Computed values

At the PET-OMat-S (machine-learned potential) level, nickel at the niobium position (Ni(Nb)) in 1T-niobium diselenide (substituted fraction x = 1/9) (remark: doubtful: it includes the strain energy of another functional's geometry) shows a substitution energy E_sub of 2.27 eV.
At the r2SCAN level, O substituting for S (site 2 of 4) in Hf4S4SeTe3 (P3m1) (1 in 12) (remark: doubtful: it includes the strain energy of another functional's geometry) shows a substitution energy E_sub of -2.01 eV.
According to r2SCAN, P substituting for Te (site 2 of 4) in Cd5Hg3Se2Te6 (Pmm2) (1 in 12) has a substitution energy E_sub of 1.45 eV.
According to HSE06+D3(BJ), arsenic at the selenium position (As(Se)) (site 2 of 3) in PdNb₂Se₆ (C2/m) (substituted fraction x = 1/30) has a substitution energy E_sub of 1.47 eV.